{"compound": "RhTiSbO6", "space_group": "P42nm", "method": "r2SCAN+U, quasi-harmonic to first order", "r2SCAN+U mean linear CTE at room temperature [ppm/°C]": 3.8, "average linear CTE (300–1000 K, r2SCAN+U) [ppm/°C]": 5.2, "Grüneisen γ (r²SCAN+U, 300 K)": 0.92, "αK_T at room temperature from r²SCAN+U [MPa/K]": 2.50}
{"compound": "La₃Mg₂Nb₃O₁₄", "space_group": "P1", "method": "DFT-HSE06", "computed minimum direct band gap [eV]": 4.69}
{"compound": "brownmillerite La₂Co₂O₅", "method": "r2SCAN+U", "V/N [Å3/atom]": 13.8}
{"compound": "SrCu₁₀O₆", "space_group": "P2₁/c", "method": "r2SCAN+U", "ρ_calc [g/cc]": 5.68, "E_hull (compound itself excluded from the hull) [meV/atom]": 30}
{"compound": "ZnGa2GeN4", "space_group": "Pmn21", "system": "temperature: 300, grain: 20", "method": "DFT-r2SCAN", "κ_L along the highest-κ direction at room temperature (r2SCAN, BTE) [W/(m K)]": 94.22, "isotope-pure κ_ph at room temperature, averaged over directions (BTE, r2SCAN) [W/(m K)]": 99.55, "four-phonon contribution to the total scattering rate of heat-carrying phonons at room temperature (BTE, r2SCAN) [%]": 3.7, "phonon mean-free-path at a normalised accumulated thermal conductivity of 0.5 at room temperature (Peierls–Boltzmann equation, r²SCAN) [nm]": 601.5, "aa component of the lattice thermal conductivity tensor at room temperature (BTE with r2SCAN force constants) [W/(m K)]": 88.86, "lattice thermal conductivity along the b axis at room temperature (BTE, r2SCAN) [W/(m K)]": 90.56}
{"compound": "Y₂CF₂", "space_group": "P6₃mc", "method": "DFT-r2SCAN", "V/N [Å3/atom]": 14.8}
{"compound": "Y₂BiTe₂", "space_group": "P4/nmm", "system": "spin-orbit: if heavy", "method": "the Boltzmann equation for a metal (r2SCAN, scaled by Ziman's formula, with PBEsol's spin-orbit correction)", "Ziman resistivity ρ_e-ph at T = 77 K (r²SCAN plus SOC correction, if any) [uOhm cm]": 5.62}
{"compound": "ZnSc₈Hf₄Zr₂N₁₅", "space_group": "C2/m", "method": "DFT-r2SCAN", "ρ_calc [g/cc]": 7.40, "cohesive energy per atom [eV per atom]": 6.73, "density of states at the Fermi energy [per eV per atom]": 0.187}
{"compound": "Mg2Ti2WN5", "space_group": "P63/mmc", "method": "DFT-r2SCAN", "enthalpy of formation [eV per atom]": -1.44}
{"compound": "Cs₂W₃Mo₃Se₃S₃", "space_group": "P6̄", "method": "G0W0 with spin-orbit coupling", "computed band-gap energy [eV]": 0.44}
{"compound": "NiGe₄As₂(1 1 0) slab", "space_group": "Pnma", "system": "nonmagnetic calculation", "method": "DFT-r2SCAN", "γ_surf [J m⁻²]": 0.56}
{"compound": "BeB2CN4", "space_group": "Pmn21", "system": "(110) surface", "method": "DFT-r2SCAN", "γ_surf [J m⁻²]": 1.98}